Simulation summary

[DFT (PBEsol)] Ru4IrRhSi2 (space group P-4m2): volume = 13 Å³ per atom
[DFT-LDA] MgMnRu4Ga2 (space group P4/mmm), under 7.5 GPa: volume = 13 Å³ per atom